Within BLYP, the (100) facet of tetragonal SrMoNiP2 (space group No. 119) (7.8 Å thin film) is found to have an electron work function of 3.61 eV.
Within LDA, monoclinic W6Si3C2N (space group No. 3) (remark: doubtful: it includes the strain energy of another functional's geometry) is found to have a formation energy per atom of -0.08 eV per atom.
Within SOGGA, tin replacing antimony (3-fold site) in monoclinic BaSb3 (space group No. 12) (sublattice concentration 1/24) is found to have a density of states within about 0.4 eV of the Fermi energy of 0.256 states/eV per atom.
Within r2SCAN, the (110) facet of tetragonal MgSc2Ir (space group No. 123) (8.8 Å thin film) is found to have a density of states within about 0.2 eV of the Fermi energy of 0.713 states/eV per atom.